First-principles data

Zr2TiGa2 (Immm) | r2SCAN | 4p-projected electron count per Ga site in the occupied bands 2.5 | normalized first moment of the occupied Ga 4p projected density of states about E$_{F}$ -2.26 eV
Fe$_{2}$Sb$_{3}$Te (No. 6) | r2SCAN | 3d-projected electron count per Fe site in the occupied bands 7.0 | normalized first moment of the occupied Fe 3d projected density of states about E$_{F}$ -1.94 eV | 5s-projected electron count per Sb site in the occupied bands 1.7 | normalized first moment of the occupied Sb 5s projected density of states about E$_{F}$ -9.31 eV | 5p-projected electron count per Sb site in the occupied bands 3.4 | normalized first moment of the occupied Sb 5p projected density of states about E$_{F}$ -3.10 eV
C$_{9}$H$_{7}$BrCl$_{3}$N$_{3}$ (No. 4) | r²SCAN+rVV10 | 2p-projected electron count per C site in the occupied bands 2.5 | centroid of the occupied C 2p PDOS (E$_{VBM}$ = 0) -5.44 eV | 1s-projected electron count per H site in the occupied bands 0.6 | centroid of the occupied H 1s PDOS (E$_{VBM}$ = 0) -5.29 eV | 2p-projected electron count per N site in the occupied bands 3.3 | centroid of the occupied N 2p PDOS (E$_{VBM}$ = 0) -4.76 eV
ZrRh5In2 (I4/mmm) | r2SCAN | 4d-projected electron count per Zr site in the occupied bands 2.8 | normalized first moment of the occupied Zr 4d projected density of states about E$_{F}$ -2.89 eV | 4d-projected electron count per Rh site in the occupied bands 8.3 | normalized first moment of the occupied Rh 4d projected density of states about E$_{F}$ -2.54 eV | 5s-projected electron count per In site in the occupied bands 1.0 | normalized first moment of the occupied In 5s projected density of states about E$_{F}$ -6.83 eV
Co$_{4}$In (No. 87) | r2SCAN | 3d-projected electron count per Co site in the occupied bands 7.8 | normalized first moment of the occupied Co 3d projected density of states about E$_{F}$ -2.54 eV | 5s-projected electron count per In site in the occupied bands 1.3 | normalized first moment of the occupied In 5s projected density of states about E$_{F}$ -7.13 eV | 5p-projected electron count per In site in the occupied bands 2.8 | normalized first moment of the occupied In 5p projected density of states about E$_{F}$ -4.01 eV
Ca$_{2}$V$_{3}$O$_{8}$ (No. 12) | r²SCAN+U | 3d-projected electron count per V site in the occupied bands 2.9 | centroid of the occupied V 3d PDOS (E$_{VBM}$ = 0) -3.58 eV | 2p-projected electron count per O site in the occupied bands 5.0 | centroid of the occupied O 2p PDOS (E$_{VBM}$ = 0) -3.68 eV
NiRhPt6 (P4/mmm) | r2SCAN | 3d-projected electron count per Ni site in the occupied bands 8.7 | normalized first moment of the occupied Ni 3d projected density of states about E$_{F}$ -2.02 eV | 4d-projected electron count per Rh site in the occupied bands 8.2 | normalized first moment of the occupied Rh 4d projected density of states about E$_{F}$ -2.78 eV | 5d-projected electron count per Pt site in the occupied bands 8.9 | normalized first moment of the occupied Pt 5d projected density of states about E$_{F}$ -3.63 eV
SmPaSe4 (C2/m) | r²SCAN+rVV10 | 5d-projected electron count per Sm site in the occupied bands 1.8 | 6d-projected electron count per Pa site in the occupied bands 2.7 | 5f-projected electron count per Pa site in the occupied bands 1.6 | centroid of the occupied Pa 5f PDOS (E$_{VBM}$ = 0) -1.31 eV | 4p-projected electron count per Se site in the occupied bands 4.4 | centroid of the occupied Se 4p PDOS (E$_{VBM}$ = 0) -1.93 eV
C11H9FN2O3 (P-1) | r²SCAN+rVV10 | 2p-projected electron count per N site in the occupied bands 3.5 | centroid of the occupied N 2p PDOS (E$_{VBM}$ = 0) -3.37 eV | 2p-projected electron count per F site in the occupied bands 5.3 | centroid of the occupied F 2p PDOS (E$_{VBM}$ = 0) -5.53 eV
WNi$_{2}$Pt (No. 62) | r2SCAN | 5d-projected electron count per W site in the occupied bands 5.0 | normalized first moment of the occupied W 5d projected density of states about E$_{F}$ -3.72 eV | 3d-projected electron count per Ni site in the occupied bands 8.8 | normalized first moment of the occupied Ni 3d projected density of states about E$_{F}$ -2.32 eV | 5d-projected electron count per Pt site in the occupied bands 8.9 | normalized first moment of the occupied Pt 5d projected density of states about E$_{F}$ -4.62 eV
C$_{13}$H$_{13}$F$_{2}$IN$_{2}$ (No. 2) | r²SCAN+rVV10 | 5p-projected electron count per I site in the occupied bands 4.8 | centroid of the occupied I 5p PDOS (E$_{VBM}$ = 0) -1.91 eV | 2p-projected electron count per F site in the occupied bands 5.2 | centroid of the occupied F 2p PDOS (E$_{VBM}$ = 0) -6.59 eV
Ta$_{2}$Ir$_{2}$In (No. 127) | r2SCAN | 5d-projected electron count per Ta site in the occupied bands 3.9 | normalized first moment of the occupied Ta 5d projected density of states about E$_{F}$ -3.26 eV | 5d-projected electron count per Ir site in the occupied bands 7.9 | normalized first moment of the occupied Ir 5d projected density of states about E$_{F}$ -3.74 eV | 5s-projected electron count per In site in the occupied bands 1.1 | normalized first moment of the occupied In 5s projected density of states about E$_{F}$ -6.60 eV
Mg7Sn (I4/mmm) | r2SCAN | 5s-projected electron count per Sn site in the occupied bands 1.8 | normalized first moment of the occupied Sn 5s projected density of states about E$_{F}$ -7.55 eV | 5p-projected electron count per Sn site in the occupied bands 4.2 | normalized first moment of the occupied Sn 5p projected density of states about E$_{F}$ -2.82 eV
Hf$_{6}$FeZn$_{2}$ (No. 189) | r2SCAN | 5d-projected electron count per Hf site in the occupied bands 3.2 | normalized first moment of the occupied Hf 5d projected density of states about E$_{F}$ -1.63 eV | 3d-projected electron count per Fe site in the occupied bands 6.9 | normalized first moment of the occupied Fe 3d projected density of states about E$_{F}$ -2.10 eV | 3d-projected electron count per Zn site in the occupied bands 9.9 | normalized first moment of the occupied Zn 3d projected density of states about E$_{F}$ -7.03 eV
Rb$_{4}$Np$_{3}$PuO$_{12}$ (No. 12) | r²SCAN+U | 4p-projected electron count per Rb site in the occupied bands 5.9 | centroid of the occupied Rb 4p PDOS (E$_{VBM}$ = 0) -9.71 eV | 6d-projected electron count per Np site in the occupied bands 1.6 | centroid of the occupied Np 6d PDOS (E$_{VBM}$ = 0) -3.67 eV | 5f-projected electron count per Np site in the occupied bands 3.6 | centroid of the occupied Np 5f PDOS (E$_{VBM}$ = 0) -1.79 eV
LiNbO$_{3}$ (No. 12) | r2SCAN | 4d-projected electron count per Nb site in the occupied bands 2.5 | centroid of the occupied Nb 4d PDOS (E$_{VBM}$ = 0) -3.48 eV | 2p-projected electron count per O site in the occupied bands 4.9 | centroid of the occupied O 2p PDOS (E$_{VBM}$ = 0) -1.95 eV
NaTiSe$_{4}$ (No. 14) | r2SCAN | 3d-projected electron count per Ti site in the occupied bands 2.7 | centroid of the occupied Ti 3d PDOS (E$_{VBM}$ = 0) -2.15 eV | 4p-projected electron count per Se site in the occupied bands 4.4 | centroid of the occupied Se 4p PDOS (E$_{VBM}$ = 0) -2.51 eV
Sr2GaSnS5 (Cmc21) | r2SCAN | 4s-projected electron count per Ga site in the occupied bands 1.0 | normalized first moment of the occupied Ga 4s projected density of states about E$_{F}$ -8.57 eV | 4p-projected electron count per Ga site in the occupied bands 1.7 | 5s-projected electron count per Sn site in the occupied bands 1.6 | normalized first moment of the occupied Sn 5s projected density of states about E$_{F}$ -6.51 eV | 5p-projected electron count per Sn site in the occupied bands 1.8
Sc3RhZn3Ge2 (P-62m) | r2SCAN | 4s-projected electron count per Ge site in the occupied bands 1.5 | normalized first moment of the occupied Ge 4s projected density of states about E$_{F}$ -8.98 eV | 4p-projected electron count per Ge site in the occupied bands 3.7 | normalized first moment of the occupied Ge 4p projected density of states about E$_{F}$ -2.80 eV
LaCoH$_{6}$ (No. 166) | r2SCAN | 1s-projected electron count per H site in the occupied bands 1.1 | centroid of the occupied H 1s PDOS (E$_{VBM}$ = 0) -2.83 eV
Mg$_{2}$HfRh$_{4}$Ga (No. 123) | r2SCAN | 5d-projected electron count per Hf site in the occupied bands 2.9 | normalized first moment of the occupied Hf 5d projected density of states about E$_{F}$ -3.10 eV | 4d-projected electron count per Rh site in the occupied bands 8.6 | normalized first moment of the occupied Rh 4d projected density of states about E$_{F}$ -2.58 eV | 4s-projected electron count per Ga site in the occupied bands 1.2 | normalized first moment of the occupied Ga 4s projected density of states about E$_{F}$ -7.26 eV
Ba3Ag2In4 (C2/m) | r2SCAN | 5p-projected electron count per Ba site in the occupied bands 6.0 | normalized first moment of the occupied Ba 5p projected density of states about E$_{F}$ -13.96 eV | 4d-projected electron count per Ag site in the occupied bands 9.8 | normalized first moment of the occupied Ag 4d projected density of states about E$_{F}$ -4.86 eV | 5s-projected electron count per In site in the occupied bands 1.5 | normalized first moment of the occupied In 5s projected density of states about E$_{F}$ -5.23 eV
La$_{3}$PdSi$_{3}$ (No. 44) | r2SCAN | 5d-projected electron count per La site in the occupied bands 2.1 | normalized first moment of the occupied La 5d projected density of states about E$_{F}$ -2.07 eV | 4f-projected electron count per La site in the occupied bands 0.2 | normalized first moment of the occupied La 4f projected density of states about E$_{F}$ -1.60 eV | 4d-projected electron count per Pd site in the occupied bands 9.2 | normalized first moment of the occupied Pd 4d projected density of states about E$_{F}$ -3.64 eV
Tl$_{2}$Co$_{3}$F$_{8}$ (No. 12) | r²SCAN+U+rVV10 | 2p-projected electron count per F site in the occupied bands 5.7 | centroid of the occupied F 2p PDOS (E$_{VBM}$ = 0) -4.20 eV
CaY2Cu2AgIn3 (Amm2) | r2SCAN | 4d-projected electron count per Y site in the occupied bands 2.2 | normalized first moment of the occupied Y 4d projected density of states about E$_{F}$ -1.98 eV | 3d-projected electron count per Cu site in the occupied bands 9.7 | normalized first moment of the occupied Cu 3d projected density of states about E$_{F}$ -3.06 eV | 4d-projected electron count per Ag site in the occupied bands 9.7 | normalized first moment of the occupied Ag 4d projected density of states about E$_{F}$ -5.49 eV
Y$_{4}$SnTe$_{3}$ (No. 65) | r²SCAN+rVV10 | 5s-projected electron count per Te site in the occupied bands 1.6 | normalized first moment of the occupied Te 5s projected density of states about E$_{F}$ -12.77 eV | 5p-projected electron count per Te site in the occupied bands 4.5 | normalized first moment of the occupied Te 5p projected density of states about E$_{F}$ -4.44 eV
YAuIn$_{5}$ (No. 123) | r2SCAN | 4d-projected electron count per Y site in the occupied bands 2.3 | normalized first moment of the occupied Y 4d projected density of states about E$_{F}$ -2.60 eV | 5d-projected electron count per Au site in the occupied bands 9.5 | normalized first moment of the occupied Au 5d projected density of states about E$_{F}$ -5.65 eV | 5s-projected electron count per In site in the occupied bands 1.2 | normalized first moment of the occupied In 5s projected density of states about E$_{F}$ -5.75 eV
NaYSiO4 (Pnma) | r2SCAN | 4d-projected electron count per Y site in the occupied bands 1.1 | centroid of the occupied Y 4d PDOS (E$_{VBM}$ = 0) -2.58 eV | 3p-projected electron count per Si site in the occupied bands 0.9 | centroid of the occupied Si 3p PDOS (E$_{VBM}$ = 0) -3.55 eV | 2p-projected electron count per O site in the occupied bands 5.1 | centroid of the occupied O 2p PDOS (E$_{VBM}$ = 0) -1.98 eV
Ba2MgIr4Ge4 (Cmcm) | r2SCAN | 4p-projected electron count per Ge site in the occupied bands 3.0 | normalized first moment of the occupied Ge 4p projected density of states about E$_{F}$ -3.41 eV
W2Ga3Al4 (C2/m) | r2SCAN | 5d-projected electron count per W site in the occupied bands 5.4 | normalized first moment of the occupied W 5d projected density of states about E$_{F}$ -2.73 eV | 4s-projected electron count per Ga site in the occupied bands 1.0 | normalized first moment of the occupied Ga 4s projected density of states about E$_{F}$ -7.16 eV | 4p-projected electron count per Ga site in the occupied bands 2.1 | normalized first moment of the occupied Ga 4p projected density of states about E$_{F}$ -4.80 eV
Zr3IrAl3Si2 (P-62m) | r2SCAN | 4d-projected electron count per Zr site in the occupied bands 3.2 | normalized first moment of the occupied Zr 4d projected density of states about E$_{F}$ -2.59 eV | 5d-projected electron count per Ir site in the occupied bands 8.1 | normalized first moment of the occupied Ir 5d projected density of states about E$_{F}$ -3.66 eV | 3p-projected electron count per Al site in the occupied bands 2.2 | normalized first moment of the occupied Al 3p projected density of states about E$_{F}$ -4.27 eV
CuAsP (No. 14) | r2SCAN | 3d-projected electron count per Cu site in the occupied bands 9.7 | centroid of the occupied Cu 3d PDOS (E$_{VBM}$ = 0) -2.75 eV | 4s-projected electron count per As site in the occupied bands 1.7 | centroid of the occupied As 4s PDOS (E$_{VBM}$ = 0) -11.33 eV | 4p-projected electron count per As site in the occupied bands 3.6 | centroid of the occupied As 4p PDOS (E$_{VBM}$ = 0) -3.92 eV